Calculated properties

Calculations on As1 Co3 P2 Sc6 [C2] with DFT-r2SCAN yield a mean distance from As to its 9 nearest neighbours of 2.687 Å and a mean distance from P to its 9 nearest neighbours of 2.641 Å.